Q: What does BEEF-vdW give for a nickel substitutional on manganese (Ni<sub>Mn</sub>) in MnRh<sub>2</sub>Al (space group Fm-3m, No. 225) (1 in 8) (remark: doubtful: it includes the strain energy of another functional's geometry)?
A: The substitution energy E<sub>sub</sub> is 0.61 eV.

Task: estimate the HSE06 result for MgCd<sub>2</sub>S<sub>2</sub>Se (space group Cm, No. 8).
Answer: calculated width of the largest electronic gap close to E<sub>F</sub> 2.436 eV and calculated E<sub>LUMO</sub> − E<sub>HOMO</sub> 2.436 eV